Computed values

Within DFT (PBEsol), ZnCd₂MgS₄ [Pmm2, orthorhombic] (remark: without LO-TO splitting) is found to have an ω_max(Γ) of 346 cm^-1.
Al₄P₃N [R3m, rhombohedral] was studied in DFT (PBEsol) (remark: without LO-TO splitting), where its ω_max(Γ) equals 678 cm^-1.